Simulation summary

With r2SCAN with half a core hole, we obtain for an O atom (neighbours In at 2.06 Å (which has 6 O), In at 2.08 Å (4 O), In at 2.16 Å (5 O)) in amorphous In-Ga-Zn oxide (In:Ga:Zn = 2:1:2) (defect-free, quenched sample 7, 1 eV broadening, energy scale calibrated to ZnO's measured peak) (remark: such values missed their lab check; a learned potential made the glass) an O K-edge absorption threshold (taken at a cross-section of 0.25 Mb) of 531.13 eV, a center of gravity of the O K-edge absorption from 528 to 548 eV of 538.32 eV, an O K-edge XAS peak position (1st of 3 peaks) of 533.0 eV, an O K-edge XAS peak position (peak 2 of 3) of 535.8 eV and an E_peak (O K-edge absorption, peak 3 of 3) of 538.4 eV.
With r2SCAN+rVV10, we obtain for the etch step (*N)2Si(OH)2 + H2O(g) + H2O(g) → (*N)Si(OH)3 + *NH + H2O(g) (H2O breaking the Si-N back bond, with a second H2O as the proton's relay; once the site has reacted with 1 H2O) on β-Si3N4(10-10) with 4.5 NH2 and 4.5 NH per nm² (1.32 nm² cell) a lower bound on the imaginary frequency of the transition state of 625 cm⁻¹.
Calculations on ligand exchange in water (C2H7NO + [Bi(C2H8NO)(OH)(H2O)5]³⁺ ⇌ [Bi(C2H6NO)(C2H8NO)(H2O)4]³⁺ + 2 H2O) (ligand, in any protonation state: ethanolamine) with LC-ωPBE-D3(BJ)/SMD//B3LYP-D4 with no outer waters (remark: the same calculation in ωB97M-V/SMD missed its lab check; the method's mean absolute error on like measurements is 10.4 log units) yield a log10 of the complex formation constant at 25 °C of 10.4.
Calculations on an O atom (bonded to 2 Ga and 2 Zn; to 2 Ga and 1 Zn without the defect; 2.41 Å from the defect) at an O vacancy with one H 2.5 Å away (charge -1; as H on metal; the missing O was bonded to 1 Ga and 3 Zn; the metals nearest to the vacant site are Ga at 1.6 Å, Zn at 1.6 Å, Zn at 1.7 Å, Zn at 2.5 Å and Ga at 3.2 Å) in gallium zinc oxide (amorphous, 1 Ga per 5 Zn) with LAK on r2SCAN geometries (remark: such values missed their lab check; a learned potential made the glass; metals trap two of the electrons, and in HSE06 such forms are almost never as stable as charge +1) yield a ¹⁷O quadrupolar coupling constant C_Q of -3.25 MHz.
Calculations on substitutional nitrogen on the oxygen site paired with the oxygen vacancy (N(O)–V(O)) in bixbyite In2O3 (total magnetic moment 1 μB for q = +2 and 0 μB for q = +1, metastable configuration at q = +1) with DD-r2SCAN + one-dimensional multiphonon theory with HSE06 coupling (remark: one charge is never the lowest (negative U); depends on where the coupling is taken; such values missed their lab check badly, and real capture can be far faster) yield a direct MPE electron capture cross section at 300 K (initial charge +2) of 2.9e-15 cm².
With r2SCAN, we obtain for a Si vacancy with added H near the interface of SiO2 on Si(001) (model 2) (Si side of interface 1, d = 2.7 Å) (remark: one site in one model; the same calculation in HSE06 missed its lab check) a 0/-1 trap level above the silicon valence band edge of 0.37 eV.
With ωB97X-D3(BJ), we obtain for the bimolecular gas-phase abstraction step O + Ta(CH3O)5 → Ta(CH3O)4(HCHO) + OH a standard entropy of activation at 298 K (p° = 1 bar) on the triplet surface with respect to infinitely separated reactants of -139.6 J/(mol K) and a ΔE_ZPE (triplet TS minus separated reactants) of -8.5 kJ/mol.
With r2SCAN ΔSCF, we obtain for substitutional fluorine on the oxygen site paired with substitutional strontium on the lanthanum site (F(O)–Sr(La)) in rhombohedral LaAlO3 (space group R-3c) (charge 0, atom: F with 2 Al at 2.01 to 2.02 Å, 1 Sr at 2.54 Å and 3 La at 2.75 to 2.91 Å, part of the defect) (remark: such values missed their lab check, which had only other elements) a F 1s BE shift referenced to the fluorine-on-oxygen defect with charge +1 of -0.22 eV, an initial-state contribution to the F 1s core-level shift relative to substitutional F on the O site in charge state +1 of -0.28 eV and a core-hole screening contribution to the F 1s binding-energy shift with respect to substitutional F_O with charge +1 of 0.06 eV.
With ωB97X-D3(BJ), we obtain for the gas-phase proton-transfer reaction Ta(CH3)3Cl2 + CH3OH → Ta(CH3O)(CH3)3Cl + HCl an entropy of the singlet transition state relative to the separated reactants at 298 K and 1 bar of -160.8 J/(mol K) and a ZPE correction to the singlet barrier height measured from the isolated reactants of -6.2 kJ/mol.
Calculations on an ordered monolayer of the phosphonic acid C6H7O3P (R-PO(OH)2 → RPO3* + H2, R = phenyl) on bare Al(111) (4.84 molecules per nm², 2 per cell) with r2SCAN+rVV10 on rev-vdW-DF2 geometries (remark: this kind of calculation missed its lab check; such changes were mostly too negative; a thicker slab binds a little more weakly; the molecules pull a cation off the surface, and may etch it) yield a coating-induced work function change of -1.88 eV.
Calculations on the dissociation of adsorbed MoOCl4 into adsorbed MoOCl3 and Cl on Al-precovered Mo(321) (5.4 Al atoms per nm²) (periodic surface cell of 1.11 square nanometres) with harmonic transition-state theory on optB88-vdW//rev-vdW-DF2 (remark: the same calculation in rev-vdW-DF2 missed its lab check on clean surfaces' barriers; an adsorbed state may be short-lived; it may split as it lands; may be too fast, as any rise to the separated fragments isn't counted) yield a lg(k_fwd/s⁻¹) at 200 °C of 12.4, a lg(k_fwd/s⁻¹) at 300 °C of 12.5 and a lg(k_fwd/s⁻¹) at 400 °C of 12.5.
With PBEsol on HSE06 geometries, we obtain for substitutional fluorine on the oxygen site paired with substitutional zirconium on the lanthanum site (F(O)–Zr(La)) in A-La2O3 (charge -1, spin 1/2, on the O site with 6 La at a mean 2.73 Å, about C1 symmetry, nucleus: O with 4 La at 2.31 to 2.38 Å, 2.38 Å from the atom with the most spin) (remark: the cell is far too small for this state) a Fermi contact hyperfine coupling a_iso of ¹⁷O of -0.18 MHz, an axial component of the ¹⁷O hyperfine tensor, (A∥ − A_iso)/2 of -2.75 MHz, an electric quadrupole interaction constant eQV_zz/h of O-17 of 0.80 MHz and an integrated spin magnetization in the atom's Voronoi volume of 0.059 electrons.